DFT results

[SevenNet-l3i5 (machine-learned potential)] Hg2ZnO3 (Cmc21): energy of formation = -0.60 eV per atom
[DFT (PBEsol)] TiHf2TaSi4 (Pmmm): volume = 15.9 Å³ per atom
[hybrid DFT (HSE06)] Sc2C (P-3m1), at 16 GPa: calculated band gap = 0.00 eV
[hybrid DFT (HSE06)] CdS (I-4m2), on the lattice of MnS: mean electron mass = 0.18 electron masses [experiment: unstrained CdS (wurtzite, zincblende): electron mass = 0.21 m_e (300 K)]
[r2SCAN+D3(BJ)-ATM] C8H4Br2O2 (C2/c) (remark: doubtful: it includes the strain energy of another functional's geometry): energy of formation = -0.13 eV per atom
[DFT (r2SCAN)] ZrRu5Si4 (P4/mmm): density of states within about 0.2 eV of the Fermi level = 0.361 states/eV per atom
[DFT (PBEsol)] DyAgCu4 (F-43m), +1% isotropic strain within the (111) plane (remark: doubtful: the reference from which the result counts may be unsound): energy relative to the unstrained cell = -18.82 meV/atom
[vdW-DF-C09] LiNbRhTl (F-43m): mean electron mass = 0.32 electron masses
[MACE-MPA-0 (machine-learned potential)] Ca4AgTiN2 (Amm2): volume = 21.8 Å³ per atom
[GFN1-xTB (tight binding)] Pb6STe5 (C2/m), -1% biaxial strain in the (010) plane: energy relative to the unstrained cell = 3.086 meV/atom, mean in-plane stress, positive in tension = -1.721 GPa
[PET-OMAD-S (machine-learned potential)] InAl4AsSb4 (Imm2): energy of formation = -0.15 eV per atom
[DFT (PBEsol)] Ni5Ge (C2/m), +1% isotropic strain within the (100) plane: volume = 10.9 Å³ per atom